{"formula": "Co₂NiS₄", "sg": "Fd3̄m", "xc": "DFT-PBEsol", "mean density of states in a window of roughly ±0.4 eV centred on E_F [states/eV per atom]": 0.520}
{"formula": "Ru2CoNiSi8", "sg": "Cm", "case": "-3% uniaxial strain along [001]", "xc": "DFT (r2SCAN)", "mean density of states in a window of roughly ±0.4 eV centred on E_F [states/eV per atom]": 0.272, "strain energy [meV/atom]": 7.638, "σ (uniaxial, tension positive) [GPa]": -5.884}
{"formula": "FeMn₃La₄Si₄", "sg": "Pmm2", "xc": "DFT-PBE", "mean density of states in a window of roughly ±0.4 eV centred on E_F [states/eV per atom]": 0.850, "spin polarization around the Fermi energy [%]": -37.44, "largest atomic spin magnetic moment [μB]": 1.894}
{"formula": "SnMo₃S₄Se₄", "sg": "Pmm2", "xc": "PBE+D3(BJ)", "mean density of states in a window of roughly ±0.4 eV centred on E_F [states/eV per atom]": 0.238}
{"formula": "NiCsAs₂Te₇", "sg": "C2", "xc": "DFT (r2SCAN)", "mean density of states in a window of roughly ±0.4 eV centred on E_F [states/eV per atom]": 0.445}
{"formula": "Sn₅SSe₅Te₄", "sg": "P3m1", "case": "on the lattice of Pt5SSe5Te4", "xc": "PBE+D3(BJ)", "remark": "doubtful: the average over energy may be far from the value at the Fermi level itself, and can even change the other way", "mean density of states in a window of roughly ±0.4 eV centred on E_F [states/eV per atom]": 0.357}
{"formula": "ZrTiGe2Si2", "sg": "P2", "case": "-0.5% biaxial strain in the (001) plane", "xc": "DFT (LDA)", "mean density of states in a window of roughly ±0.4 eV centred on E_F [states/eV per atom]": 0.372}
{"formula": "Pb6C5", "sg": "C2/m", "case": "on the lattice of Sn6C5", "xc": "DFT-PBEsol", "mean density of states in a window of roughly ±0.4 eV centred on E_F [states/eV per atom]": 0.349}
{"formula": "Mn₃RuSe₈", "sg": "R3̄", "xc": "DFT (r2SCAN)", "mean density of states in a window of roughly ±0.4 eV centred on E_F [states/eV per atom]": 0.231, "spin polarization around the Fermi energy [%]": -57.66, "largest atomic spin magnetic moment [μB]": 1.345}
{"formula": "Ti₃W₃ZrHfSi₈", "sg": "Pmm2", "case": "+2.4% biaxial strain in the (001) plane", "xc": "BLYP", "mean density of states in a window of roughly ±0.4 eV centred on E_F [states/eV per atom]": 0.561}
{"formula": "HfZr5N6", "sg": "P-6m2", "xc": "DFT-PBEsol", "mean density of states in a window of roughly ±0.4 eV centred on E_F [states/eV per atom]": 0.263}
{"formula": "Sn₃Fe₁₃", "sg": "Pm3̄m", "xc": "DFT-PBEsol", "mean density of states in a window of roughly ±0.4 eV centred on E_F [states/eV per atom]": 0.888, "spin polarization around the Fermi energy [%]": -25.35, "largest atomic spin magnetic moment [μB]": 2.624}
{"formula": "HfAl₄C₄", "sg": "P3̄m1", "xc": "DFT-PBEsol", "mean density of states in a window of roughly ±0.4 eV centred on E_F [states/eV per atom]": 0.109}
{"formula": "Sc2GaBN4", "sg": "Imm2", "xc": "DFT-PBE", "mean density of states in a window of roughly ±0.4 eV centred on E_F [states/eV per atom]": 0.114}
{"formula": "TaTiC₂", "sg": "P2/m", "xc": "PBE+rVV10L", "mean density of states in a window of roughly ±0.4 eV centred on E_F [states/eV per atom]": 0.294}
{"formula": "ZrHf₅N₆", "sg": "P6̄m2", "case": "-1.2% biaxial strain in the (11-20) plane", "xc": "RPBE", "mean density of states in a window of roughly ±0.4 eV centred on E_F [states/eV per atom]": 0.230}
{"formula": "MgCdCu2O4", "sg": "Pm", "case": "Pm order with 46% unlike pairs", "xc": "DFT-PBEsol", "mean density of states in a window of roughly ±0.4 eV centred on E_F [states/eV per atom]": 0.558, "spin polarization around the Fermi energy [%]": -23.22, "largest atomic spin magnetic moment [μB]": 0.367}
{"formula": "Mo₂W₂NbSi₁₀", "sg": "Fmmm", "case": "+1.6% biaxial strain in the (100) plane, other dimensions held", "xc": "DFT-PBEsol", "mean density of states in a window of roughly ±0.4 eV centred on E_F [states/eV per atom]": 0.226, "strain energy [meV/atom]": 11.84, "mean in-plane stress σ_∥ (positive = tensile) [GPa]": 8.530}
{"formula": "Ta₆CAsN₄", "sg": "Pm", "case": "+1% uniaxial strain along [100]", "xc": "DFT-PBE", "mean density of states in a window of roughly ±0.4 eV centred on E_F [states/eV per atom]": 0.210, "strain energy [meV/atom]": 0.957, "σ (uniaxial, tension positive) [GPa]": 2.478}
{"formula": "Ga4C", "sg": "R-3m", "case": "+0.5% biaxial strain in the (0001) plane", "xc": "DFT-PBEsol", "mean density of states in a window of roughly ±0.4 eV centred on E_F [states/eV per atom]": 0.261}
{"formula": "luberoite (Pt₅Se₄)", "case": "-4.5% biaxial strain in the (001) plane", "xc": "DFT (r2SCAN)", "mean density of states in a window of roughly ±0.4 eV centred on E_F [states/eV per atom]": 0.277, "strain energy [meV/atom]": 64.99, "mean in-plane stress σ_∥ (positive = tensile) [GPa]": -13.09}
{"formula": "TaMo3S8", "sg": "Imm2", "case": "-1% uniaxial strain along [010]", "xc": "vdW-DF-C09", "mean density of states in a window of roughly ±0.4 eV centred on E_F [states/eV per atom]": 0.229}
{"formula": "TiTa₂Sn₂Se₁₀", "sg": "P3m1", "xc": "vdW-DF-cx", "mean density of states in a window of roughly ±0.4 eV centred on E_F [states/eV per atom]": 0.354}
{"formula": "orthorhombic Cu2GeSe3", "sg": "Imm2", "xc": "DFT (r2SCAN)", "mean density of states in a window of roughly ±0.4 eV centred on E_F [states/eV per atom]": 0.161}
{"formula": "TaGe", "sg": "Cmmm", "xc": "rSCAN", "mean density of states in a window of roughly ±0.4 eV centred on E_F [states/eV per atom]": 0.781}
{"formula": "NbHf₇N₈", "sg": "C2/m", "xc": "DFT-PBE", "mean density of states in a window of roughly ±0.4 eV centred on E_F [states/eV per atom]": 0.322}
{"formula": "FeMn₂O₃", "sg": "P2/m", "xc": "DFT-PBE", "mean density of states in a window of roughly ±0.4 eV centred on E_F [states/eV per atom]": 0.674, "spin polarization around the Fermi energy [%]": -22.89, "largest atomic spin magnetic moment [μB]": 4.392}
{"formula": "Pb₆NiCo₂Mn₃", "sg": "Cmmm", "xc": "DFT (LDA)", "remark": "doubtful: the average over energy may be far from the value at the Fermi level itself, and can even change the other way", "mean density of states in a window of roughly ±0.4 eV centred on E_F [states/eV per atom]": 0.789}
{"formula": "Pd2TeSe3", "sg": "P21", "case": "+2.4% biaxial strain in the (010) plane, other dimensions held", "xc": "DFT-PBEsol", "mean density of states in a window of roughly ±0.4 eV centred on E_F [states/eV per atom]": 0.564, "strain energy [meV/atom]": 11.91, "mean in-plane stress σ_∥ (positive = tensile) [GPa]": 3.833}
{"formula": "Chevrel-phase InMo₆Se₈", "sg": "R3̄", "case": "+1% biaxial strain in the (0001) plane", "xc": "DFT-PBE", "mean density of states in a window of roughly ±0.4 eV centred on E_F [states/eV per atom]": 0.556}
{"formula": "WAsI", "sg": "Pm", "case": "-1.5% biaxial strain in the (001) plane", "xc": "r²SCAN+D3(BJ)", "mean density of states in a window of roughly ±0.4 eV centred on E_F [states/eV per atom]": 0.459, "strain energy [meV/atom]": 6.185, "mean in-plane stress σ_∥ (positive = tensile) [GPa]": -2.891}
{"formula": "Zr2Fe3Ga", "sg": "P63/mmc", "case": "+1.6% biaxial strain in the (10-10) plane", "xc": "DFT-PBEsol", "mean density of states in a window of roughly ±0.4 eV centred on E_F [states/eV per atom]": 0.725, "spin polarization around the Fermi energy [%]": 1.98, "largest atomic spin magnetic moment [μB]": 1.578, "strain energy [meV/atom]": 7.077, "mean in-plane stress σ_∥ (positive = tensile) [GPa]": 4.863}